Calculated properties

At the GGA-PBEsol level, H randomly substituted for C in titanium(IV) carbide (TiC) in Fm-3m, No. 225 (c = 12.0/100 per lattice site, or 24% relative to C sites only) shows a typical H–H nearest-neighbor distance of 2.98 Å, a typical nearest-neighbor distance from H to C of 2.97 Å, a typical nearest-neighbor distance from H to Ti of 2.09 Å, a typical C–C nearest-neighbor distance of 3.01 Å, a typical nearest-neighbor distance from C to Ti of 2.06 Å and a typical Ti–Ti nearest-neighbor distance of 2.92 Å.

At the GGA-PBEsol level, H randomly substituted for N in dimolybdenum nitride (Mo2N) in I41/amd, No. 141 (c = 6.2/100 per lattice site, or 19% relative to N sites only) (remark: the perfect host distorts too; even the perfect host changes shape in PBEsol, so it may not keep this structure) shows a typical H–H nearest-neighbor distance of 3.92 Å, a typical nearest-neighbor distance from H to N of 2.89 Å, a typical nearest-neighbor distance from H to Mo of 1.97 Å, a typical N–N nearest-neighbor distance of 2.83 Å, a typical nearest-neighbor distance from N to Mo of 2.09 Å and a typical Mo–Mo nearest-neighbor distance of 2.74 Å.

According to GGA-PBEsol, randomly placed interstitial H atoms in CoSi2 in Fm-3m (2.9 per 100 lattice sites) has a typical H–H nearest-neighbor distance of 4.69 Å, a typical nearest-neighbor distance from H to Co of 1.47 Å, a typical nearest-neighbor distance from H to Si of 1.97 Å, a typical Co–Co nearest-neighbor distance of 3.73 Å, a typical nearest-neighbor distance from Co to Si of 2.29 Å and a typical Si–Si nearest-neighbor distance of 2.63 Å.

At the GGA-PBEsol level, hydrogen atoms inserted at random interstitial positions in nickel disilicide (NiSi2) in Fm-3m, No. 225 (concentration of 5.8 per 100 host sites) shows a typical H–H nearest-neighbor distance of 3.75 Å, a typical nearest-neighbor distance from H to Ni of 2.68 Å, a typical nearest-neighbor distance from H to Si of 1.84 Å, a typical Ni–Ni nearest-neighbor distance of 3.75 Å, a typical nearest-neighbor distance from Ni to Si of 2.31 Å and a typical Si–Si nearest-neighbor distance of 2.65 Å.